{"compound": "cubic Ra2CaSeO6", "space_group": "No. 225", "method": "r²SCAN", "conduction-band effective mass [m_e]": 0.50}
{"compound": "trigonal potassium scandium plutonium chloride KScPuCl6", "space_group": "No. 163", "method": "r2SCAN+rVV10", "conduction-band effective mass [m_e]": 17.00}